Calculated properties

## AgMg2AlS4 (Pmn21)
a fit to the RPA's screening (on r2SCAN's bands) results
screening parameter μ: 1.23 Å⁻¹

## Tl2AcSr (Fm-3m, #225)
r²SCAN results
mean formation energy of a set of vacancies: 0.90 eV

## Sc2Co5B4 (Pbam), (110) surface
r²SCAN results
E_surf: 2.26 J/m2

## ordered Hf0.25Zr0.75N (Pm-3m, #221)
r²SCAN results
cell volume per atom: 11.9 Å³/atom

## TlBiO3 (R3c), (10-10) surface
r²SCAN results
remark: from the mean of two faces 0.5 eV apart
χ (semilocal DFT): 4.09 eV
ionization potential (semilocal DFT): 6.11 eV

## dititanium nitride (P4/mmm, #123)
r²SCAN results
calculated band gap Eg: 0.00 eV

## GeSiS3 (P2_1/c, #14)
r²SCAN results
heat of formation: -0.55 eV/atom

## Cd32GaSe8S24 (Cm), no spin
r2SCAN+rVV10 results
D_calc: 5.03 g cm⁻³
energy of cohesion: 2.89 eV/atom
DOS at EF: 0.048 per eV per atom

## Mn2O4B (P2_1/c, #14)
r2SCAN+U results
maximum on-site magnetic moment: 4.16 μ_B
μ0M: 0.00 T
FM stabilisation energy against the most favourable competing order: -13 meV per magnetic atom

## Hf4PtCa23O32 (Cmmm, #65)
r²SCAN results
shear modulus: 71 GPa
Young's modulus of elasticity: 175 GPa

## LaLuO2 (R-3m), (10-14) surface
r²SCAN results
remark: on (10−14), nearest to La
ΔE‡_diss from H2(g) (r²SCAN): 0.046 eV

## Mg2BaP2 (P-3m1, #164)
derived from a search for surface states (r2SCAN+rVV10) results
surface-to-bulk band gap ratio (semilocal DFT): 100 %

## lithium zinc antimonide (F-43m, #216)
r²SCAN results
heat of formation: -0.45 eV/atom

## (110)-oriented B2 CoHf surface (Pm-3m, #221), slab: large
learned potential, on a structure that it relaxed and DFT didn't results
MLIP adsorption energy of H (MLIP-relaxed structure, no DFT relaxation): -0.86 eV
MLIP adsorption energy of CH3 at the MLIP-relaxed geometry, without DFT relaxation: -0.12 eV
H adsorption energy minus CH3 adsorption energy from a machine-learned potential (geometry optimised with that potential, not DFT): -0.74 eV

## Na6GaAs3 (P-1), (10-1) surface
r2SCAN+rVV10 results
E_surf: 0.53 J/m2

## GaNi2S3 (Cc, #9)
r²SCAN results
magnetic moment: 0.00 μB per atom

## MgSi23 (Pm-3n, #223), In as a dilute alloying solute
r²SCAN results
In solution energy E_sol: -0.20 eV
solution energy of In referenced to its chemical potential at saturation: -0.20 eV
lattice volume change per dissolved indium atom: 2.8 Å³

## SnSb4Se7 (P-3m1, #164)
HSE06+D3 results
heat of formation: -0.29 eV/atom

## HfZn2O4 (C2/m, #12)
the study of doping limits (r2SCAN, against HSE06's band edges) results
CBM energy minus n-type Fermi-level pinning energy: 0.37 eV
p-type pinning level E_pin − E_VBM: 1.40 eV
lower of the two doping limits, each measured into the gap from its band edge: 0.37 eV

## Nb2UO7 (Cmcm, #63)
r²SCAN results
D_calc: 6.85 g cm⁻³
decomposition energy (negative if stable): -2 meV atom⁻¹
energy of cohesion: 6.95 eV/atom
DOS at EF: 0.09 per eV per atom

## InPtMg (F-43m, #216)
r²SCAN results
shear modulus: 24 GPa
Young's modulus of elasticity: 67 GPa

## BaCa6O(PO4)4 (R-3m)
HSE06 results
calculated band gap Eg: 6.07 eV

## WNb6Ta2 (P-1, #2)
r²SCAN results
D_calc: 11.48 g cm⁻³
decomposition energy (negative if stable): 22 meV atom⁻¹
energy of cohesion: 6.95 eV/atom
DOS at EF: 1.17 per eV per atom

## GaLi5Ge2O8 (P2_1, #4)
HSE06 results
calculated minimum vertical gap between the valence and conduction bands: 5.04 eV

## InSiTe3 (P-31m, #162)
r2SCAN+rVV10 results
interlayer sliding barrier: 1.91 meV/Å^2

## ordered ZnSe0.875S0.125 (F-43m, #216), Li-on-Zn substitution
derived from HSE06 and from a hydrogen-like model (on r2SCAN's band mass) results
depth of the dopant acceptor level from the nearest band edge: 0.12 eV

## (110)-oriented barium superoxide surface (C2/c, #15)
r²SCAN results
E_surf: 0.23 J/m2

## BiPd3 (Pmma, #51)
r2SCAN+rVV10 results
D_calc: 12.90 g cm⁻³
decomposition energy (negative if stable): -5 meV atom⁻¹
energy of cohesion: 4.23 eV/atom
DOS at EF: 0.43 per eV per atom

## InEu3N (Pm-3m, #221)
r²SCAN results
D_calc: 7.49 g cm⁻³
decomposition energy (negative if stable): 18 meV atom⁻¹
energy of cohesion: 3.54 eV/atom
DOS at EF: 2.23 per eV per atom

## (21-30)-oriented Cd2Ag3Ba surface (P6/mmm, #191)
r²SCAN results
vacuum work function: 3.04 eV

## CoScSi (Pnma, #62)
r²SCAN results
D_calc: 5.04 g cm⁻³
decomposition energy (negative if stable): -58 meV atom⁻¹
energy of cohesion: 5.25 eV/atom
DOS at EF: 0.32 per eV per atom

## TaV2W2Si10 (I4/mmm)
r²SCAN results
magnetic moment: 0.00 μB per atom